Calculated properties

crystal & system & functional & remark & longest Pt–Cl bond in the adsorbed species [Å] \\
\hline
PtCl2(CO)2 adsorbed on Si-terminated PtSi(011) (axes b < a < c) precovered with 3.8 CH3 per nm² & slab area 1.58 × 10⁻¹⁴ cm² per cell & rev-vdW-DF2 & the layer rearranges into a higher form than its reference, and a lower one may exist; an adsorbed state may be short-lived; it may split as it lands & 2.64 \\